Simulation summary

According to transition-state theory on optB88-vdW//r2SCAN+rVV10 (no better than guessing on published processes), the initial uptake of pentakis(dimethylamido)tantalum after the inhibitor acetylacetone (enol) (100 Pa; a full layer wherever it stays) on bare W(110) vs. methylated amorphous SiO2 standing in for SiOCH, σ(Si-CH3) = 2.8 nm⁻², σ(OH) = 1.4 nm⁻² (precursor pressure of 10 Pa) (remark: r2SCAN+rVV10 missed its lab check on sticking probabilities; first steps on ideal surfaces, not a film's selectivity; one patch of a glass that a learned potential made; the slab may have a lower form; this approach missed its lab check on selectivity; uptake on W(110) may be too low) has a log10 of the ratio of the uptake rate on W(110) to that on SiOCH at 150 °C of -60.2, a log10 of the ratio of the uptake rate on W(110) to that on SiOCH at 250 °C of -50.6 and a log10 of the ratio of the uptake rate on W(110) to that on SiOCH at 350 °C of -44.1.